{"formula": "cubic magnesium oxide", "sg": "Fm-3m", "case": "N–vacancy defect pair (N_O–V_Mg), in its lowest form at each charge", "xc": "r²SCAN", "remark": "not checked against measurements", "ΔV_rel (q = +1, EF = EV) [Å³]": 7.3, "relaxation volume at charge +1, Fermi level at the bottom of the conduction band [Å³]": 17.1}
{"formula": "InGaZnO4 (amorphous)", "case": "O atom (bonded to 1 In, 1 Ga and 2 Zn; 3.09 Å from the defect) at an O vacancy (charge 0; the missing O was bonded to 3 In; nearest metals In at 1.7 Å, In at 1.8 Å, In at 2.1 Å, Zn at 3.1 Å and In at 3.2 Å)", "xc": "LAK on r2SCAN geometries", "remark": "such values missed their lab check; a learned potential made the glass", "oxygen-17 quadrupolar coupling C_Q [MHz]": -1.75}
{"formula": "Al_Ti substitutional defect in the Ti3AlC(001)/m-HfO2(001)/Ti3AlC(001) heterostructure", "case": "in the electrode's outer plane at interface 1, at a site bonded to 4 Al + 1 C + 1 O, 7.5×10¹³ per cm²", "xc": "r²SCAN", "remark": "one site in one model; not checked against measurements", "defect formation energy, Fermi level at that of the electrode, fcc Al and hcp Ti references [eV]": 1.12}
{"formula": "amorphous In-Zn oxide (In:Zn = 1:3)", "case": "O atom (bonded to 3 In and 1 Zn; 3.70 Å from the defect) at an O vacancy (charge +2; the missing O was bonded to 1 In and 3 Zn; nearest metals Zn at 2.0 Å, Zn at 2.3 Å, In at 2.6 Å, Zn at 2.7 Å and Zn at 3.3 Å)", "xc": "HSE06 on r2SCAN geometries", "remark": "such values missed their lab check; a learned potential made the glass", "oxygen-17 quadrupolar coupling C_Q [MHz]": 2.71}